Calculated properties

formula & symmetry & theory & bulk modulus B [GPa] \\
\hline
AlMo4 & I4/m, #87 & r2SCAN meta-GGA & 233 \\
CoTa4Ge & P4/mcc, #124 & r2SCAN meta-GGA & 222 \\
Sr5TeSe4 & I4/m, #87 & r2SCAN+rVV10 & 44 \\
PdCa2Si3 & Fmmm, #69 & r2SCAN meta-GGA & 76 \\
yttrium diselenide & P21/c, #14 & r2SCAN meta-GGA & 74 \\
Rh3Y2Ca2 & R-3m, #166 & r2SCAN meta-GGA & 62 \\
CoO2F2 & P2/c, #13 & r2SCAN+U+rVV10 & 25 \\
Ag3CuLa2 & Pmm2, #25 & r2SCAN meta-GGA & 63 \\
V2Se9 & C2/c, #15 & r2SCAN+rVV10 & 20 \\
RuNi2 & C2/m, #12 & r2SCAN meta-GGA & 245 \\
RbBaSb & P63/mmc & r2SCAN+rVV10 & 25 \\
Al3MnZr3Si2 & P-62m, #189 & r2SCAN meta-GGA & 127 \\